First-principles data

We ran PET-MAD-S 1.6 (machine-learned potential) on a (010)-oriented surface of SnZrS3 in Pnma (7.4 Å film) and found that its E_surf is 0.56 J/m^2. When BaPtBiO6 in P312 is calculated with r2SCAN+D3(BJ)-ATM, the DOS near E_F (about ±0.4 eV) is 0.619 states/eV per atom. When a (10-10)-oriented surface of VIrGa in P-62m (18.6 Å film) is calculated with DFT-HSE06 (remark: doubtful: the cells may be in different spin or electronic states, so their differences needn't come from the stated change), the DOS near E_F (about ±0.2 eV) is 0.423 states/eV per atom. When a (10-10)-oriented surface of CaPtAl in P-62m (11.8 Å film) is calculated with vdW-DF-C09 (remark: doubtful: it includes the strain energy of another functional's geometry), the E_surf is 1.40 J/m^2. When a neutral N interstitial in alpha2-Ti3Al (24-atom cell, Al-rich) is calculated with rev-vdW-DF2 (remark: doubtful: it includes the strain energy of another functional's geometry), the formation energy E_f is -3.97 eV. We ran DFT-r2SCAN on TiPdZnAl in F-43m and found that its DOS near E_F (about ±0.4 eV) is 0.552 states/eV per atom. When a (110)-oriented surface of TiTaMnIr in F-43m (6.5 Å film) is calculated with SevenNet-l3i5 (machine-learned potential), the E_surf is 1.65 J/m^2. When BaSr2CaSb2O in I4mm is calculated with DFT-r2SCAN, the E_form is -1.81 eV/atom.